First-principles data

Mo3Te4 (R-3) | r2SCAN | formation energy: -0.30 eV atom⁻¹